First-principles data

SiO₂(101) (α-cristobalite, 4.9 single silanols/nm²), band of the O-H stretch of weakly hydrogen-bonded OH bonded to Si (the higher in wavenumber of 2 such; 3 modes per cell) at the reacting site before the step O-HfCl3* + Me2NNH2 → O-HfCl2(NHNMe2)* + HCl (earlier: HfCl4 binds at O-H and loses Cl as HCl), 1.6 nm² cell by DFT-PBEsol => mean length of the stretching bonds 0.978 Å